Calculated properties

At the r²SCAN level, Y₃Ir₂Pd (space group P4/mmm) shows a principal component of the electric field gradient at the palladium site of -1.09 ×10²¹ V/m², a (Vxx − Vyy)/Vzz at the Pd site of 0.00, a magnitude of the Pd quadrupole coupling constant of 17.4 MHz and a frequency of the uppermost Pd NQR line of 5.21 MHz. According to r²SCAN, CaYCuS₃ (space group Pnma) has a principal component of the electric field gradient at the calcium site of 1.03 ×10²¹ V/m², a (Vxx − Vyy)/Vzz at the Ca site of 0.82, a magnitude of the Ca quadrupole coupling constant of 1.01 MHz, a frequency of the uppermost Ca NQR line of 0.202 MHz, a principal component of the electric field gradient at the yttrium site of 3.65 ×10²¹ V/m² and a (Vxx − Vyy)/Vzz at the Y site of 0.47. At the r²SCAN level, TiFe12 (space group I4/mmm) shows a principal component of the electric field gradient at the titanium site of -1.84 ×10²¹ V/m², a (Vxx − Vyy)/Vzz at the Ti site of 0.00, a magnitude of the Ti quadrupole coupling constant of 11.0 MHz and a frequency of the uppermost Ti NQR line of 2.35 MHz. At the r²SCAN level, SrMg₂RuGa (space group P4/mmm) shows a principal component of the electric field gradient at the gallium site of -17.5 ×10²¹ V/m², a (Vxx − Vyy)/Vzz at the Ga site of 0.00, a magnitude of the Ga quadrupole coupling constant of 72.3 MHz and a frequency of the uppermost Ga NQR line of 36.2 MHz.